Computed values

| Compound | Space group | Functional | me* [m₀] |
|---|---|---|---|
| orthorhombic AuMgRbTe2 | Cmme | mBJ | 0.44 |